Cs₂PbSn₂Te₄(010) surface (C2/m, monoclinic), 8.8 Å thin film by PBEsol+D3 (remark: doubtful: it includes the strain energy of another functional's geometry) -> surface energy 0.41 J/m²
Sr4BiTe2Br (I4/mmm), (100) surface, 9.9 Å film by PBEsol -> surface energy 0.34 J/m²
BaGaSnH (P3m1), (11-20) surface, 6.8 Å film by r2SCAN (remark: doubtful: the cells may differ in a second way, such as a distortion that only some of them made, so their differences needn't come from the stated change) -> surface energy 0.72 J/m²
Ba2CdBi2 (Cmc21), (100) surface, 5.0 Å film by HSE06 -> surface energy 0.49 J/m²